- a rearranged form of bare monoclinic HfO2(001), after replacing 0.9 O per nm² by S, 1.05 nm² cell: r²SCAN+rVV10 number of broken back bonds per cell 0.0
- AlN(10-10), bare before modification, with each of 3.2 N per nm² replaced by 3 Cl, 0.93 nm² surface cell: r²SCAN+rVV10 number of broken back bonds per cell 0.0
- (010)-oriented β-Ga2O3 with a hydroxylated surface (5.8 terminal and 5.8 bridging OH/nm² before exchange) on which bromine has displaced 8.7 OH/nm², 1.37 nm² surface cell: r²SCAN+rVV10 (remark: a rebuilt layer, which a real surface needn't reach) number of broken back bonds per cell 3
- half-monolayer (2×1)-O structure on Mo(110), with O in threefold-coordinated hollows, after adsorbing F at an areal density of 21.5 × 10¹⁴ cm⁻², 1.12 nm² surface cell: r²SCAN+rVV10 (remark: a rebuilt layer, which a real surface needn't reach) number of broken back bonds per cell 28
- surface-hydroxylated hexagonal La2O3(0001) with a rearranged, OH-bearing structure, after replacement of 5.0 × 10¹⁴ OH/cm² with F, 1.20 nm² surface cell: r²SCAN+rVV10 number of broken back bonds per cell 0.0
- H-adsorbed Ir(100) (θ = 6.8 H/nm², initially adsorbate-free surface), 1.18 nm² surface cell: r²SCAN+rVV10 number of broken back bonds per cell 0.0
- partially Br-substituted Si(100)-(2×1):H (one H per dimer atom, 0.8 H nm⁻² exchanged for Br), 1.18 nm² surface cell: r²SCAN+rVV10 number of broken back bonds per cell 0.0
- HBr-modified wurtzite ZnO(10-10) (6.0 molecules/nm² adsorbed on the clean surface), 1.34 nm² surface cell: r²SCAN+rVV10 (remark: a rebuilt layer, which a real surface needn't reach) number of broken back bonds per cell 3
- fluorinated (110) surface of rutile SnO2 bearing 4.7 terminal and 4.7 bridging F atoms per nm², following uptake of 1.6 HF molecules per nm², 1.29 nm² surface cell: r²SCAN+rVV10 (remark: sensitive to the slab's thickness) number of broken back bonds per cell 0.0
- pristine MgO(100) after adsorption of 2.8 HF/nm², 1.41 nm² surface cell: r²SCAN+rVV10 (remark: a rebuilt layer, which a real surface needn't reach) number of broken back bonds per cell 7
- HBr-adsorbed α-quartz SiO2(0001) (7.0 molecules/nm², initially bare with Si–O–Si termination), 1.44 nm² surface cell: r²SCAN+rVV10 (remark: a rebuilt layer, which a real surface needn't reach) number of broken back bonds per cell 22
- Br adsorbed on clean RuAl(110), coverage 4.0 nm⁻², 1.00 nm² surface cell: r²SCAN+rVV10 (remark: r2SCAN+rVV10's magnetism here may be an artefact) number of broken back bonds per cell 0.0